PW91 run on monoclinic Ni3Se4, (001) surface, d_slab = 5.3 Å finished: surface energy per unit area = 0.73 J m-2
TPSS run on BiSb (R3m), (11-20) surface, d_slab = 8.8 Å (remark: doubtful: it includes the strain energy of another functional's geometry) finished: surface energy per unit area = 0.25 J m-2
rev-vdW-DF2 run on IrCuAl2 (Cmme), (110) surface, d_slab = 6.5 Å (remark: doubtful: it includes the strain energy of another functional's geometry) finished: surface energy per unit area = 1.83 J m-2
PBEsol run on Ta2O5 (Cmmm), (110) surface, d_slab = 7.4 Å finished: surface energy per unit area = 0.66 J m-2
WC run on MgZn2Te3 (Imm2), (100) surface, d_slab = 6.5 Å (remark: doubtful: it includes the strain energy of another functional's geometry) finished: surface energy per unit area = 0.41 J m-2
LDA run on CoPtGeSi (Pmc21), (010) surface, 6.0 Å film (remark: doubtful: it includes the strain energy of another functional's geometry) finished: surface energy per unit area = 2.14 J m-2
PBE run on LiSiNO (Pca21), (100) surface, 10.5 Å film finished: surface energy per unit area = 1.52 J m-2
LDA run on Ni3Sn (P63/mmc), (0001) surface, 4.2 Å film (remark: doubtful: it includes the strain energy of another functional's geometry) finished: surface energy per unit area = 2.03 J m-2
MEAM (force field) run on MoPt2-type VNi2, (010) surface, d_slab = 3.5 Å finished: surface energy per unit area = 2.46 J m-2
rev-vdW-DF2 run on Sc3In2N5 (Immm), (010) surface, d_slab = 9.1 Å (remark: doubtful: it includes the strain energy of another functional's geometry) finished: surface energy per unit area = 1.21 J m-2
revPBE run on beta-WP2, (010) surface, d_slab = 5.6 Å (remark: doubtful: it includes the strain energy of another functional's geometry) finished: surface energy per unit area = 1.26 J m-2
RPBE run on HfTiSi4 (F222), (110) surface, d_slab = 6.4 Å (remark: doubtful: it includes the strain energy of another functional's geometry) finished: surface energy per unit area = 2.01 J m-2